Simulation summary

delafossite silver aluminum oxide (R-3m, No. 166), Al-site Cr (Cr$_{Al}$), substituted fraction x = 1/16 by r²SCAN -> total magnetization of the cell 3 μB, largest local spin magnetic moment μ$_{spin}$ 2.561 μB
cubic magnesium germanide, Mg-site Ta (Ta$_{Mg}$), substituted fraction x = 1/32 by r²SCAN (remark: doubtful: the moment doesn't fit the electron count, so bands are partly filled on this k-mesh) -> total magnetization of the cell 2.112 μB, largest local spin magnetic moment μ$_{spin}$ 0.988 μB
titania-II, Ti-site Rh (Rh$_{Ti}$), substituted fraction x = 1/8 by r2SCAN+D3(BJ)-ATM -> total magnetization of the cell 1 μB, largest local spin magnetic moment μ$_{spin}$ 0.536 μB
BeCd$_{4}$S$_{5}$ (I-4, No. 82), S-site P (P$_{S}$) (next to 4 Cd), substituted fraction x = 1/15 by PBEsol (remark: doubtful: the moment doesn't fit the electron count, so bands are partly filled on this k-mesh) -> total magnetization of the cell 0.851 μB, largest local spin magnetic moment μ$_{spin}$ 0.184 μB
Fe2CoGe (F-43m), Cd substituting for Ge, 1 in 8 by PBEsol (remark: doubtful) -> total magnetization of the cell 40.16 μB
CsGaSe$_{2}$ (C2/c, No. 15), neutral Cs vacancy (V$_{Cs}$), periodic cell with 32 atoms by r²SCAN (remark: doubtful) -> total magnetization of the cell 0.000 μB, largest local spin magnetic moment μ$_{spin}$ 0.000 μB
Pb4Sn2S3Te3 (P3m1), Ga substituting for Sn (next to 3 S and 3 Te), 1 in 6 by r²SCAN (remark: doubtful: the moment doesn't fit the electron count, so bands are partly filled on this k-mesh) -> total magnetization of the cell 0.555 μB, largest local spin magnetic moment μ$_{spin}$ 0.060 μB
3R-gallium(II) selenide, Ga-site Mo (Mo$_{Ga}$) (site 2 of 2), substituted fraction x = 1/14 by r2SCAN+D3(BJ) -> total magnetization of the cell 3 μB, largest local spin magnetic moment μ$_{spin}$ 2.042 μB